Simulation summary

the gas-phase dissociative ionization e⁻ + IrCp(CO)(NCMe) → IrCp(NCMe) + CO⁺ + 2 e⁻ (NCMe: acetonitrile) was studied in ωB97M-V//ωB97X-D3(BJ) (remark: not checked against measurements), where its thermochemical threshold at 0 K equals 15.78 eV. Within r2SCAN-D4//ωB97X-D3(BJ), the gas-phase dissociative ionization e⁻ + MgH(NiPr2) → MgH + NiPr2⁺ (rearranged) + 2 e⁻ (remark: not checked against measurements) is found to have a thermochemical threshold at 0 K of 7.58 eV. the gas-phase ion-pair dissociation e⁻ + Ru(C3H5)I(CO) → RuI(CO)⁻ + C3H5⁺ + e⁻ was studied in CCSD(T)//ωB97X-D3(BJ) (remark: not checked against measurements; some of this molecule's thresholds have a large triples correction), where its thermochemical threshold at 0 K equals 8.95 eV. Within CCSD(T)//ωB97X-D3(BJ), the electron-impact appearance of BBr2(py)⁺ from gaseous BBr3(py), with neutral Br and 2 e⁻ as co-products (py: pyridine) (remark: not checked against measurements) is found to have a thermochemical threshold at 0 K of 9.07 eV. Within r2SCAN-D4//ωB97X-D3(BJ), the gas-phase electron-impact process CoCl2·thf + e⁻ → CoCl2⁺ + thf + 2 e⁻ (thf: tetrahydrofuran) (remark: not checked against measurements) is found to have a thermochemical threshold at 0 K of 10.94 eV. the gas-phase dissociative electron attachment e⁻ + Cr(CO)4(PMe3) → Cr(CO)4⁻ + PMe3 was studied in ωB97M-V//ωB97X-D3(BJ) (remark: not checked against measurements), where its thermochemical threshold at 0 K equals 0.30 eV. the gas-phase ion-pair formation e⁻ + YEt2(NH2) → YEt2⁺ + NH2⁻ + e⁻ was studied in r2SCAN-D4//ωB97X-D3(BJ) (remark: not checked against measurements), where its thermochemical threshold at 0 K equals 8.63 eV. the gas-phase dissociative ionization e⁻ + BH(iPr)2 → BH(iPr) + iPr⁺ + 2 e⁻ was studied in CCSD(T)//ωB97X-D3(BJ) (remark: not checked against measurements), where its thermochemical threshold at 0 K equals 11.58 eV. Within r2SCAN-D4//ωB97X-D3(BJ), the gas-phase ion-pair formation e⁻ + Mg(OiPr)2 → Mg(OiPr)⁻ + OiPr⁺ (rearranged) + e⁻ (remark: not checked against measurements) is found to have a thermochemical threshold at 0 K of 8.39 eV. the gas-phase ion-pair formation e⁻ + Si(NH2)(NMe2)2 → Si(NMe2)2⁺ + NH2⁻ + e⁻ was studied in CCSD(T)//ωB97X-D3(BJ) (remark: not checked against measurements), where its thermochemical threshold at 0 K equals 9.25 eV. the gas-phase dissociative ionization e⁻ + MgCp(NEt2) → MgCp + NEt2⁺ (rearranged) + 2 e⁻ was studied in B2GP-PLYP-D3(BJ)//ωB97X-D3(BJ) (remark: not checked against measurements), where its thermochemical threshold at 0 K equals 8.10 eV. the gas-phase dissociative ionization e⁻ + SbMe2(NEtMe) → SbMe(NEtMe) + CH3⁺ + 2 e⁻ was studied in PBE0-D3(BJ)//ωB97X-D3(BJ) (remark: not checked against measurements), where its thermochemical threshold at 0 K equals 12.37 eV. Within B2GP-PLYP-D3(BJ)//ωB97X-D3(BJ), the gas-phase dissociative electron attachment e⁻ + AsCl2(NiPr2) → AsCl(NiPr2)⁻ + Cl (remark: not checked against measurements) is found to have a thermochemical threshold at 0 K of 1.87 eV. the gas-phase dissociative ionization e⁻ + Cu(nacnac)(N2) → Cu(N2) + nacnac⁺ (rearranged) + 2 e⁻ (nacnac: N,N'-dimethyl-2,4-pentanediiminato) was studied in r2SCAN-D4//ωB97X-D3(BJ) (remark: not checked against measurements; a ligand is only loosely held, with no true bond), where its thermochemical threshold at 0 K equals 9.15 eV. the gas-phase dissociative electron attachment e⁻ + SiCl3(OSiMe3) → SiCl3 + OSiMe3⁻ was studied in CCSD(T)//ωB97X-D3(BJ) (remark: not checked against measurements), where its thermochemical threshold at 0 K equals 2.96 eV. Within r2SCAN-D4//ωB97X-D3(BJ), the gas-phase ion-pair formation e⁻ + Cr(C2H4)(CO)4 → Cr(C2H4)(CO)3⁻ + CO⁺ + e⁻ (remark: not checked against measurements; the double hybrid and the other functionals disagree) is found to have a thermochemical threshold at 0 K of 13.79 eV. Within PBE0-D3(BJ)//ωB97X-D3(BJ), the gas-phase ion-pair formation e⁻ + Hdmae → NMe2⁺ (rearranged) + CH2CH2OH⁻ + e⁻ (parent molecule: 2-dimethylaminoethanol) (remark: not checked against measurements) is found to have a thermochemical threshold at 0 K of 8.63 eV. Within PBE0-D3(BJ)//ωB97X-D3(BJ), the gas-phase ion-pair formation e⁻ + Rh(NMe2)3 → Rh(NMe2)2⁻ + NMe2⁺ (rearranged) + e⁻ (remark: not checked against measurements; a ground state's spin is unsure) is found to have a thermochemical threshold at 0 K of 7.33 eV. the gas-phase dissociative ionization e⁻ + Cu(acac)(py) → Cu(py) + acac⁺ (rearranged) + 2 e⁻ (acac: acetylacetonato, py: pyridine) was studied in ωB97M-V//ωB97X-D3(BJ) (remark: not checked against measurements), where its thermochemical threshold at 0 K equals 12.42 eV. Within PBE0-D3(BJ)//ωB97X-D3(BJ), the gas-phase ion-pair formation e⁻ + YCp2Br → YCpBr⁺ + Cp⁻ + e⁻ (remark: not checked against measurements) is found to have a thermochemical threshold at 0 K of 8.29 eV. the gas-phase ion-pair formation e⁻ + PhCF3 → C7H5F2⁺ (SMILES F[C](F)c1ccccc1) + F⁻ + e⁻ (parent molecule: trifluoromethylbenzene) was studied in CCSD(T)//ωB97X-D3(BJ) (remark: not checked against measurements), where its thermochemical threshold at 0 K equals 8.71 eV. the gas-phase dissociative ionization e⁻ + NiH(dmamp) → NiH + dmamp⁺ (rearranged) + 2 e⁻ (dmamp: 1-dimethylamino-2-methyl-2-propoxo) was studied in ωB97M-V//ωB97X-D3(BJ) (remark: not checked against measurements), where its thermochemical threshold at 0 K equals 8.25 eV. Within CCSD(T)//ωB97X-D3(BJ), the electron-induced loss of a singly charged fluorine cation from gas-phase HfF4(CO) leaving neutral HfF3(CO) and 2 free electrons (remark: not checked against measurements) is found to have a thermochemical threshold at 0 K of 24.08 eV. the gas-phase dissociative ionization e⁻ + PtCl2(tmeda) → PtCl(tmeda)⁺ + Cl + 2 e⁻ (tmeda: tetramethylethylenediamine) was studied in PBE0-D3(BJ)//ωB97X-D3(BJ) (remark: not checked against measurements), where its thermochemical threshold at 0 K equals 9.87 eV. Within CCSD(T)//ωB97X-D3(BJ), the gas-phase dissociative electron attachment e⁻ + GeCl2(OEt) → GeCl(OEt) + Cl⁻ (remark: not checked against measurements) is found to have a thermochemical threshold at 0 K of -1.75 eV. the gas-phase dissociative ionization e⁻ + Sb(NMe2) → Sb + NMe2⁺ (rearranged) + 2 e⁻ was studied in CCSD(T)//ωB97X-D3(BJ) (remark: not checked against measurements; a ground state's spin is unsure), where its thermochemical threshold at 0 K equals 7.53 eV. the gas-phase dissociative ionization e⁻ + Ti(OMe)3(OSiMe3) → Ti(OMe)2(OSiMe3) + OCH3⁺ (rearranged) + 2 e⁻ was studied in r2SCAN-D4//ωB97X-D3(BJ) (remark: not checked against measurements), where its thermochemical threshold at 0 K equals 11.55 eV. the gas-phase dissociative ionization e⁻ + Co(acac)(C2H4) → Co(acac)⁺ + C2H4 + 2 e⁻ (acac: acetylacetonato) was studied in B2GP-PLYP-D3(BJ)//ωB97X-D3(BJ) (remark: not checked against measurements; spin-contaminated), where its thermochemical threshold at 0 K equals 7.92 eV. the gas-phase ion-pair formation e⁻ + HfI(NMe2)2 → HfI(NMe2)⁻ + NMe2⁺ (rearranged) + e⁻ was studied in B2GP-PLYP-D3(BJ)//ωB97X-D3(BJ) (remark: not checked against measurements), where its thermochemical threshold at 0 K equals 8.99 eV. Within B2GP-PLYP-D3(BJ)//ωB97X-D3(BJ), the gas-phase dissociative electron attachment e⁻ + SbH(tBu)2 → Sb(tBu)2 + H⁻ (remark: not checked against measurements) is found to have a thermochemical threshold at 0 K of 2.25 eV. the gas-phase dissociative electron attachment e⁻ + Si(OMe)3(acac) → Si(OMe)2(acac)⁻ (rearranged) + OCH3 (acac: acetylacetonato) was studied in B2GP-PLYP-D3(BJ)//ωB97X-D3(BJ) (remark: not checked against measurements), where its thermochemical threshold at 0 K equals 2.66 eV. the gas-phase ion-pair formation e⁻ + HfCl4(CO) → HfCl4⁻ + CO⁺ + e⁻ was studied in CCSD(T)//ωB97X-D3(BJ) (remark: not checked against measurements), where its thermochemical threshold at 0 K equals 13.08 eV.